Compound	Symmetry	Case	Functional	Remark	Result	expt.
YZrGa3	Cmcm	(101) surface	r²SCAN	-	vacuum work function 4.16 eV	-
rhombohedral Fe$_{15}$Mn$_{2}$Sm$_{2}$	No. 166	-	r²SCAN+DMFT at 600 K with a fixed double counting, paramagnetic, from the conductivity under 0.5 eV	-	plasma energy from the DMFT conductivity integrated up to 0.5 eV 4.60 eV	-
MnRh4In3	P4/mmm	-	r²SCAN	-	modulus of rigidity (G) 79 GPa; Young modulus 206 GPa	-
FeAl2O4	Fd-3m	(311) surface	r²SCAN	may be polar	γ$_{surf}$ 1.61 J/m2	-
rhombohedral In$_{2}$Ti$_{2}$N	No. 166	-	r²SCAN	-	E$_{form}$ -0.93 eV atom⁻¹	-
orthorhombic NbRbTeO$_{6}$ (1 2 1)	No. 74	-	r²SCAN	perhaps lowered by a distortion	γ$_{surf}$ 1.03 J/m2	-
NbMo	Pm-3m	-	r²SCAN	-	root mean square Fermi velocity 9.02 10⁵ m/s; plasma frequency along the a axis 8.41 eV; ω$_{p}$ (E ∥ b) 8.41 eV; ω$_{p}$ (E ∥ c) 8.41 eV	-
TlLuTe2	R-3m	-	r²SCAN+rVV10	-	bulk modulus K 38 GPa	-
tetragonal Mn$_{2}$RaP$_{2}$	No. 139	-	r²SCAN	-	bulk modulus K 53 GPa	-
tetragonal In$_{3}$Fe	No. 136	-	r²SCAN	-	volumetric mass density 7.62 g cm⁻³; cohesive energy (E$_{coh}$) 2.91 eV atom⁻¹; DOS(E$_{F}$) 0.24 per eV per atom	-
rhombohedral InScTe$_{3}$	No. 160	temperature: 600, bands: hse06, carriers: electrons, doping: 19	r²SCAN's bands fitted to HSE06's (with spin-orbit coupling)	-	bandgap of the input band structure (HSE06 with SOC) 0.90 eV	-
cubic Ga$_{4}$As$_{3}$P	No. 215	-	r²SCAN+rVV10	-	volume per atom 21.9 Å³ per atom	-
tetragonal SnAl$_{2}$Te	No. 122	-	HSE	-	theoretical band gap 1.64 eV	-
tetragonal SnGaAgSe$_{4}$	No. 82	-	HSE	-	theoretical band gap 1.83 eV	SnGaAgSe4 (tetragonal): band gap = 1.7 eV
orthorhombic CaSr$_{3}$O$_{4}$ (2 0 1)	No. 65	-	r²SCAN	-	IP 3.77 eV	-
tetragonal Mo$_{2}$SrBaO$_{6}$ (1 0 0)	No. 123	-	r²SCAN	-	γ$_{surf}$ 1.27 J/m2	-